With MACE-MPA-0 (machine-learned potential), we obtain for Bi₂FeAlO₆ (R3, No. 146) (-1% axial strain in the [0001] direction) (remark: not the ground state) a volume of 12 Å³ per atom.
With PBE, we obtain for CoAgMgSb (Pmn21) a density of 7.439 g/cm³, a mean distance to the nearest neighbour of 2.701 Å, a lattice constant a of 4.467 Å, a lattice constant b of 5.736 Å, a lattice constant c of 5.451 Å and a mean distance from the Mg site to its 6 nearest neighbours of 2.756 Å.